DFT results

| formula | space group | system | method | remark | energy relative to the R-3m structure [meV/atom] |
|---|---|---|---|---|---|
| Co<sub>3</sub>Ta | P6<sub>3</sub>/mmc | - | EAM (force field) | - | -1.46 |
| CuPt-ordered GaInSb<sub>2</sub> | - | - | LDA | - | -125.5 |
| SeS<sub>2</sub> | P6<sub>3</sub>/mmc | - | RPA@r²SCAN | - | 276.7 |
| Ag<sub>5</sub>Pt<sub>3</sub> | P4/mmm | - | r²SCAN+rVV10 | doubtful: it includes the strain energy of another functional's geometry | 46.28 |
| MgIn2Se4 | Fd-3m | - | LDA | doubtful: it includes the strain energy of another functional's geometry | 3.01 |
| EuNi4Sb2 | I4/mcm | - | HSE12s | doubtful: it includes the strain energy of another functional's geometry | 46.21 |
| BSe | P6<sub>3</sub>/mmc | - | HSE06 | doubtful: it includes the strain energy of another functional's geometry | 1357 |
| PdSe | P6<sub>3</sub>mc | - | HSE06 | doubtful: it includes the strain energy of another functional's geometry | 160.9 |
| NiTe2 | Cmcm | - | PET-OMat-S (machine-learned potential) | doubtful: it includes the strain energy of another functional's geometry | 14.66 |
| Hf<sub>2</sub>MgN | R-3m | initial space group C2/m | RPA@r²SCAN | - | -0.51 |
| body-centered cubic P | - | - | RPA@r²SCAN | - | 753.1 |
| Na2O | P-3m1 | - | HSE06 | - | 65.66 |
| BS | P6<sub>3</sub>mc | - | RPA@r²SCAN | - | 1012 |
| Ba2Rh2Zn | C2/c | - | mBEEF | doubtful: it includes the strain energy of another functional's geometry | 70.35 |
| BiNaS<sub>2</sub> | I4<sub>1</sub>/amd | - | PBEsol | - | 22.70 |
| VCsCl<sub>6</sub> | F-43m | - | LDA+SOC | - | 0.95 |
| HfSTe | P21/m | - | RPA@r²SCAN | - | -10.66 |
| MoPbF<sub>6</sub> | P312 | - | RPA@r²SCAN | - | 30.65 |
| YCaSe<sub>2</sub> | P6<sub>3</sub>/mmc | - | HSE06 | doubtful: it includes the strain energy of another functional's geometry | 49.80 |
| BiAgTe<sub>2</sub> | R-3m | initial space group P-3m1 | MS2 | doubtful | -6.30 |
| MgGe<sub>2</sub> | I4/mmm | - | LDA (VWN) | doubtful: it includes the strain energy of another functional's geometry | 103.0 |
| ZrTe<sub>2</sub> | Pa-3 | - | vdW-DF3-opt1 | doubtful: it includes the strain energy of another functional's geometry | 260.1 |
| hcp Hf | - | - | PET-MAD-S 1.6 (machine-learned potential) | - | -39.21 |
| Hf4Mo | Fmmm | - | vdW-DF-cx | doubtful: it includes the strain energy of another functional's geometry | 96.53 |